First-principles data

DFT (r2SCAN) predicts that YbCs2Cl4 [I4/mmm] ((001)-plane biaxial strain: +0.75%) (remark: without LO-TO splitting) has a top zone-centre optical mode of 235 cm⁻¹.
DFT (r2SCAN) gives Sb4AlN5 [I-4m2] (remark: without LO-TO splitting) a top zone-centre optical mode of 670 cm⁻¹.
hybrid DFT (HSE06) gives VZrTi2Ge2 [P-4m2] ((001)-plane biaxial strain: -1.5%) (remark: without LO-TO splitting) a top zone-centre optical mode of 359 cm⁻¹.
PET-OMAD-S (machine-learned potential) gives PdPt3 [I4/mmm] (biaxially strained by +3% in the (001) plane, cell otherwise fixed) (remark: without LO-TO splitting) a top zone-centre optical mode of 183 cm⁻¹.
DFT (r2SCAN) gives Ga4Ca2Sr [Immm] ((001)-plane biaxial strain: +3.6%) (remark: doubtful: the k-mesh, or the interpolation on it, may be too coarse; without LO-TO splitting) a top zone-centre optical mode of 203 cm⁻¹.
HSE06+D3(BJ) gives Au3SF2 [Immm] (uniaxial [100] strain of +1.6%) (remark: without LO-TO splitting) a top zone-centre optical mode of 371 cm⁻¹.
DFT (r2SCAN) gives K5CuSb2 [R-3m] (remark: without LO-TO splitting) a top zone-centre optical mode of 243 cm⁻¹.
hybrid DFT (HSE06) predicts that IrCu3Ag2 [P-3m1] (remark: without LO-TO splitting) has a top zone-centre optical mode of 222 cm⁻¹.
PET-OMAD-S (machine-learned potential) predicts that ordered BeSnP0.5As1.5 [C2] (remark: without LO-TO splitting) has a top zone-centre optical mode of 563 cm⁻¹.
PET-MAD-S 1.6 (machine-learned potential) gives Sr3Ra3Te2O4 [P-1] (remark: without LO-TO splitting) a top zone-centre optical mode of 425 cm⁻¹.
DFT (r2SCAN) predicts that AuAlS2 [P2/c] (+2.25% uniaxial strain along [001], other dimensions held) (remark: without LO-TO splitting) has a top zone-centre optical mode of 428 cm⁻¹.
DFT (r2SCAN) predicts that Bi2YLa [R-3m] ((10-10)-plane biaxial strain: +0.5%) (remark: without LO-TO splitting) has a top zone-centre optical mode of 158 cm⁻¹.